First-principles data

LAK gives monoclinic InAlP2 (Cm) (remark: doubtful: it includes the strain energy of another functional's geometry) an energy of mixing from InP and AlP in the P63mc structure of 6.892 meV/atom.